DFT results

AlAuTi (space group F$\bar{4}$3m) by DFT-PBEsol -> VRH Poisson's ratio 0.305, polycrystalline longitudinal sound velocity 5.036 km/s, shear sound speed (polycrystalline) 2.666 km/s, θ$_D$ from elastic constants 336.2 K
GaAlIn2As2PSb (space group Pm) by DFT-r2SCAN (remark: doubtful: the gap is so narrow that the bands may be crossed or inverted) -> calculated VBM–CBM gap 0.1 eV
TaNbGe (space group I4mm) by PET-OMat-S (machine-learned potential) -> VRH shear modulus G 81.89 GPa, isotropic Young's modulus in the Voigt–Reuss–Hill (VRH) scheme 212.2 GPa, C11 257.1 GPa, C12 137.8 GPa, C13 106.7 GPa, C33 345.9 GPa
Al$_4$Sb$_3$Se (space group Pmm2), keeping the Sc$_4$Sb$_3$Se lattice by DFT-r2SCAN -> lowest zone-center optical phonon frequency (negative if imaginary) -98.28 1/cm
Cu$_2$K$_6$IBr$_3$ (space group C2) by PET-MAD-S 1.6 (machine-learned potential) -> lowest zone-center optical phonon frequency (negative if imaginary) 40.68 1/cm
Sc$_2$HfB$_6$ (space group P6/mmm) by MS2 -> E$_f$ -0.9 eV atom⁻¹
SrCa$_2$Br$_6$ (space group P$\bar{6}$2m) by DFT-PBEsol -> lowest zone-center optical phonon frequency (negative if imaginary) -67.52 1/cm, relative permittivity ε$_r$ (electronic contribution, averaged over directions) 4.126, mean long-wavelength refractive index 2.031, extraordinary minus ordinary refractive index -0.010
TiSSe (space group P6$_3$mc), keeping the SnSSe lattice by HSE06+D3(BJ) -> lowest zone-center optical phonon frequency (negative if imaginary) 21.28 1/cm